compound  symmetry  case  functional  remark  result
Ti3TaN  Pm-3m  -  HSE06 hybrid DFT  -  wavenumber of the lowest-lying optical phonon at the Brillouin zone centre (negative if imaginary) 184.7 cm⁻¹
tetragonal Ag2GeMgTe4  I-42m  -  PET-OMAD-S (machine-learned potential)  -  wavenumber of the lowest-lying optical phonon at the Brillouin zone centre (negative if imaginary) 35.50 cm⁻¹
CsRb2Na3P2  R-3m  -  DFT (PBEsol)  -  wavenumber of the lowest-lying optical phonon at the Brillouin zone centre (negative if imaginary) -32.59 cm⁻¹
cubic Cu3Pt  Pm-3m  under uniaxial strain of +3% in the [110] direction, other dimensions fixed  BLYP  -  wavenumber of the lowest-lying optical phonon at the Brillouin zone centre (negative if imaginary) 95.40 cm⁻¹
NiSi2  Fm-3m  +4.5% shear strain between [110] and [001]  DFT-LDA  -  wavenumber of the lowest-lying optical phonon at the Brillouin zone centre (negative if imaginary) 294.0 cm⁻¹
orthorhombic Cu6S4Se4SnW  Imm2  +2.4% equibiaxial strain in (010)  r2SCAN meta-GGA  -  wavenumber of the lowest-lying optical phonon at the Brillouin zone centre (negative if imaginary) 50.88 cm⁻¹
monoclinic Pb2SSe2Sn2Te  Cm  -  DFT (PBEsol)  doubtful: this method may have relaxed the cell to another structure than the given one  wavenumber of the lowest-lying optical phonon at the Brillouin zone centre (negative if imaginary) 32.27 cm⁻¹
trigonal ordered HgSe0.5Te0.5  P3m1  -  Stillinger-Weber (force field)  -  wavenumber of the lowest-lying optical phonon at the Brillouin zone centre (negative if imaginary) 27.94 cm⁻¹
K2NiF4-type CrO4Sr2  -  -  DFT (PBEsol)  -  wavenumber of the lowest-lying optical phonon at the Brillouin zone centre (negative if imaginary) 127.4 cm⁻¹
orthorhombic NaS3  Imm2  -  HSE06 hybrid DFT  -  wavenumber of the lowest-lying optical phonon at the Brillouin zone centre (negative if imaginary) 99.24 cm⁻¹
scheelite-type AsLaO4  -  under an applied pressure of 1.5 GPa  r2SCAN+D3(BJ)-ATM  -  wavenumber of the lowest-lying optical phonon at the Brillouin zone centre (negative if imaginary) 113.3 cm⁻¹; relative permittivity εr (electronic contribution, averaged over directions) 3.740; zero-frequency electronic refractive index (directional average) 1.934; birefringence Δn (ne − no) -0.013
monoclinic GeSeSnTe  P21/m  under uniaxial strain of +2% in the [010] direction, other dimensions fixed  r2SCAN+rVV10  -  wavenumber of the lowest-lying optical phonon at the Brillouin zone centre (negative if imaginary) 27.54 cm⁻¹
monoclinic Cd2S2Se3TeZn4  C2  lattice fixed to that of Mg2Zn4S2TeSe3  DFT (PBEsol)  -  wavenumber of the lowest-lying optical phonon at the Brillouin zone centre (negative if imaginary) 48.62 cm⁻¹
trigonal GeLiP  P3m1  -  DFT-LDA  -  wavenumber of the lowest-lying optical phonon at the Brillouin zone centre (negative if imaginary) 142.8 cm⁻¹
cubic AlCoMnTa  F-43m  under an applied pressure of 1.5 GPa  DFT (PBEsol)  -  wavenumber of the lowest-lying optical phonon at the Brillouin zone centre (negative if imaginary) 207.6 cm⁻¹; κl,avg (300 K) 23.28 W/(m·K); mean phonon thermal conductivity κph at 300 K, excluding phonon-isotope scattering 23.28 W/(m·K)
orthorhombic CdMg2STe2  C222  -  SevenNet-l3i5 (machine-learned potential)  -  wavenumber of the lowest-lying optical phonon at the Brillouin zone centre (negative if imaginary) 27.65 cm⁻¹